## NbZrO4 in C2/c
r²SCAN results
formation energy: -3.19 eV per atom

## Ga3Ir4Mn in R-3m
r²SCAN results
density: 15.47 g/cm³
cohesive energy: 5.53 eV/atom
states at Fermi level: 0.176 per eV per atom

## Mg2SiO4 (magnesium orthosilicate) in I-42d
r²SCAN results
magnetic moment: 0.00 μB per atom

## Ag5S3 in Cmcm
r2SCAN+rVV10 results
formation energy: -0.08 eV per atom